Simulation summary

| crystal | space group | functional | volume per atom [Å³/atom] |
|---|---|---|---|
| Cu8In2SnPbSb4 | Cmmm | DFT-r2SCAN | 20 |